DFT results

* Sb₄Te₃ [#166]: r2SCAN+rVV10 ρ 6.41 g/cm³, energy relative to the most stable decomposition products 4 meV/atom, E_coh per atom 2.76 eV/atom, DOS at EF 0.04 per eV per atom
* K₂O₆RuTa [#65]: DFT-r2SCAN ρ 6.21 g/cm³, energy relative to the most stable decomposition products 25 meV/atom, E_coh per atom 5.45 eV/atom
* Ac2NI3 [C2/m]: vdW-DF-cx ρ 6.66 g/cm³, energy relative to the most stable decomposition products 52 meV/atom
* CsTe₂Ti [#166]: DFT-r2SCAN ρ 5.28 g/cm³, energy relative to the most stable decomposition products 105 meV/atom, E_coh per atom 3.49 eV/atom